- tetragonal AlLuN2 [I41/amd]: PBEsol harmonic average of the effective mass of holes over crystal directions 0.388 m₀
- Pd2AuHg [Fm-3m]: SevenNet-l3i5 (machine-learned potential) cell volume per atom 17 Å^3/atom